DFT results

According to r²SCAN, harmonic, SrGe(BO3)2 (R-3) has a min ω_opt(Γ) (r2SCAN, < 0 if imaginary) of 130 1/cm, a max. phonon frequency at q = 0 (r2SCAN, without NAC) of 1245 1/cm, a lowest r2SCAN vibrational frequency among modes that double the unit cell (negative for an imaginary mode) of 81 1/cm, a frequency of the leading phonon instability in r²SCAN (negative, 0 if no mode is unstable) of 0 1/cm, an ω_max (r2SCAN) of 1405 1/cm and an average phonon frequency (r2SCAN) of 540 1/cm. According to r2SCAN, B19 WIr (Pmma) has a particle elongation (Gibbs–Wulff construction) of 1.03, an equilibrium crystal shape (ECS) flatness of 1.06, a fractional area of the dominant set of symmetry-equivalent faces on the Wulff polyhedron of 21.8 %, a weighted surface energy γ̄ (Wulff shape) of 3.06 J m⁻², a nanoparticle formation energy (size 5 nm) of 0.061 eV atom⁻¹ and a sphericity of the Wulff shape of 0.94. According to r2SCAN, AlTa3N (Cmcm, orthorhombic) has a shear modulus of 106 GPa and a tensile modulus of 275 GPa. At the r2SCAN level, Fe2VSi (Fm-3m) shows a maximum local magnetic moment of 1.45 Bohr magnetons, a magnetisation μ0M of 0.00 T and a Fermi-level spin polarization magnitude of 0.00 %. At the r2SCAN level, an In2Ag2Ba(010) slab (Pnma, orthorhombic) shows a surface energy σ of 0.72 J m⁻². In the lab, Hg0.25Cd0.75Te (alloy, F-43m) shows an optical gap of 1.03 eV (film, electrodeposited, annealed at 300 C, optical absorption). At the DD-RSH-CAM with spin-orbit coupling level, ordered Hg0.25Cd0.75Te (P-43m, cubic) shows a calculated energy band gap of 1.15 eV. According to r2SCAN, AlPd2Ca2 (C2/c, monoclinic) has an energy cost of the most favourable interchange of two atoms of different species of 1.34 eV. According to r²SCAN+rVV10, CaSb2Te4 (R-3m, rhombohedral) has a particle elongation (Gibbs–Wulff construction) of 1, an equilibrium crystal shape (ECS) flatness of 2.647, a fractional area of the dominant set of symmetry-equivalent faces on the Wulff polyhedron of 58 %, a weighted surface energy γ̄ (Wulff shape) of 0.27 J m⁻², a nanoparticle formation energy (size 5 nm) of -0.515 eV atom⁻¹ and a sphericity of the Wulff shape of 0.76. According to r2SCAN, V4Sr4O11 (Pm, monoclinic) has a density ρ of 5.18 g/cm3, an E_compound − E_competing phases of 22 meV per atom and an atomisation energy per atom of 5.95 eV atom⁻¹. At the r2SCAN level, the (110) surface of USb (Pm-3m) (remark: on (110), nearest to Sb and U) shows a ΔE‡_diss(H2O*, r²SCAN) of 0.76 eV, a dissociative chemisorption energy of H2O with fragments on neighbouring sites at the r²SCAN level of -0.63 eV and an energy of the H2O dissociation transition state with the r2SCAN functional of -0.115 eV. According to r²SCAN+rVV10, the (10-10) surface of silver subfluoride (Ag2F) (P-3m1, trigonal) has a surface energy σ of 0.99 J m⁻². According to r2SCAN, La2NH (R-3m) has a heat of formation of -1.05 eV atom⁻¹. At the r2SCAN level, MnSb3 (Im-3) shows a maximum local magnetic moment of 3.80 Bohr magnetons, a magnetisation μ0M of 0.00 T, a Fermi-level spin polarization magnitude of 0.00 % and an E(lowest non-FM order) − E(FM) of -16 meV per magnetic atom. According to G0W0@r²SCAN, Tm2BaO4 (Pnma, orthorhombic) (remark: 4f levels left out) has a calculated smallest vertical QP gap minus fundamental QP gap (G₀W₀ without e–h interaction) of 0.00 eV. At the r2SCAN level, Ru5Hf4Dy (P4/mmm, tetragonal) shows a volume per atom of 17.3 Å³/atom. At the r2SCAN level, TbNiAs (P-6m2) shows a volume per atom of 18.3 Å³/atom. At the r2SCAN level, a dilute Pt solute in Ga3Nb (I4/mmm, tetragonal) shows a Pt solution enthalpy of -1.30 eV, a dissolution energy of platinum at saturation of 0.17 eV and a relaxation volume of the Pt solute of 1.4 Å³. According to a hydrogen-like model (on r²SCAN+rVV10's band mass), the point defect N_Se in ordered Hg0.25Zn0.75Se (Pmn2_1, orthorhombic) (remark: a hydrogen-like estimate) has an acceptor ionization energy ΔEA from the valence band edge of 0.06 eV and a depth ΔE of the deepest defect level from the closer of Ec and Ev of 0.06 eV. At the HSE06, as a correction to r²SCAN+rVV10 level, a TlNaO(100) slab (C2/m, monoclinic) shows an ionization energy of the lowest-energy surface (HSE06) of 4.29 eV and a HSE06 electron affinity of 2.99 eV. At the LDA level, Co3Fe2Mn (P4/mmm, tetragonal) (compare: elements) shows a LDA equilibrium volume of 10.67 Å³/atom, an E_form calculated within the LDA of 0.129 eV atom⁻¹ and a largest atomic magnetic moment in the local density approximation of 2.68 Bohr magnetons. According to r²SCAN+rVV10, LiN2 (P6_3/mmc, hexagonal) has a magnetic moment of 0.00 μB per atom. At the r2SCAN level, Ir2SrO6 (P-31m, trigonal) (remark: the magnetic order is undecided) shows a maximum local magnetic moment of 0.72 Bohr magnetons and a magnetisation μ0M of 0.00 T. According to a fit to the RPA's screening (on r²SCAN's bands), WNb2Ba4O12 (R3m, rhombohedral) has an inverse range of the dielectric screening of 1.41 Å⁻¹. At the r²SCAN+rVV10 level, InMoO4 (P2/c) shows a heat of formation of -2.01 eV atom⁻¹.